Computed values

Crystal	Symmetry	Method	Result
KAtF6	Fm-3m	PBE0	calculated minimum direct band gap 7.28 eV; ρ<sub>calc</sub> 2.88 g/cc; signed distance to the hull of all other phases (positive above) -34 meV atom⁻¹
Al1 Cl1 S1	#29	HSE06	calculated minimum direct band gap 5.76 eV
zircon-type hafnium silicate	-	PBE	calculated minimum direct band gap 5.64 eV
Rb1 Se1 Tl1	#215	HSE06	calculated minimum direct band gap 2.15 eV